Calculated properties

According to PBEsol + Landauer transport, the bcc Mo(110) / 7 atomic planes of Ta-terminated rock-salt TaN(111) / fcc Cu(111) junction (stacking sequence from the bottom, 10:9:12 surface-cell match, coherency strain at most 3.8%, relative azimuthal rotation of close-packed rows between neighbours 0° then 29°) (remark: the same calculation in r2SCAN missed its lab check on sharp joins of pure metals; an idealized interface; a lower structure may exist) has a Sharvin-corrected specific resistance of 2.81 fΩ m², a mean probability of electron backscattering into the lower Mo for incidence from that side of 77.3 %, a R̄ (incident from top Cu) of 75.5 % and a G/A (Landauer) of 0.2721 ×10¹⁵ S/m².
According to r2SCAN+rVV10, the band of the Ge-H stretch of GeH bonded to three Ge (5 modes per cell) at the reacting site before the step Ge-H* + Hf(NEtMe)4 → Ge-Hf(NEtMe)3* + HNEtMe on hydrogen-terminated germanium (100)-(2×1) with one hydrogen atom at each end of every dimer (cell area 1.3 nm²) has a d_avg of the bonds involved in the stretching mode of 1.541 Å and a Cartesian force constant of the bonded pair projected onto the bond axis of 15.1 eV/Å².
According to RPBE//rev-vdW-DF2, Si2H6(ads) → SiH3SiH2(ads) + H(ads) on Si-terminated tetragonal WSi2(112) (remark: the reactant is unbound in this method, so this means little) has an energy barrier for the surface reaction from the adsorbed initial state of 0.40 eV.
At the r2SCAN with HSE06 band edges level, Br on Ge's site in zinc-blende GeSi (space group F-43m) (with the pure elements as reservoirs) (remark: a lower state may be missing; not checked against measurements) shows a formation energy with the Fermi level at midgap of 3.34 eV and a lowest-formation-energy charge state at midgap of 1 e.
According to HSE06, Cl on an outer site of N in free-standing monolayer MoSi2N4 (remark: such sites, shapes and spins missed their lab check) has a net magnetic moment from spin at q = -1 of 1 μB, a separation between the Cl atom and its closest neighbour, Si, for q = -1 of 2.27 Å, a Bader net charge on chlorine in charge state -1 of -0.77 e, a net magnetic moment from spin at q = -2 of 0.0 μB, a separation between the Cl atom and its closest neighbour, Si, for q = -2 of 2.30 Å and a Bader net charge on chlorine in charge state -2 of -0.80 e.
According to HSE06, substitutional lithium on the indium site in c-In2O3 (energetically preferred configuration in each charge state) (remark: not checked against measurements) has an algebraically smallest eigenvalue of Pij, the elastic dipole tensor, in the -2 charge state with EF at the valence-band edge (positive if the crystal expands) of 0.2 eV, a middle eigenvalue of the elastic dipole tensor, charge state -2, EF at the valence band maximum (positive for lattice expansion) of 0.9 eV and a most positive principal value of the elastic dipole tensor for charge state -2, Fermi level pinned at the VBM (positive for an expansive defect) of 1.3 eV.
At the HSE06 on r2SCAN geometries level, an O atom (bonded to 3 In and 1 Zn; 3.50 Å from the defect) (the lower in coupling of 2 such) at an O vacancy (charge 0; the missing O was bonded to 2 In and 1 Ga; nearest metals Ga at 1.6 Å, In at 1.7 Å, In at 2.2 Å, Zn at 3.8 Å and In at 3.9 Å) in a-In–Ga–Zn–O with cation ratio In:Ga:Zn = 2:1:1 (remark: such values missed their lab check; a learned potential made the glass) shows a ¹⁷O QCC (C_Q) of 2.20 MHz.
At the r2SCAN+rVV10//rev-vdW-DF2 level, the reaction IrCp(CO)2* + O* → Ir(CO)2* + cyclo[CH(O)CHCHCHCH]* on Ir(111) (remark: the same calculation in rev-vdW-DF2 missed its lab check; the saddle is only one stage's, and another may be higher; DFT didn't follow the whole path) shows an Ea relative to separately adsorbed reactants of 1.61 eV.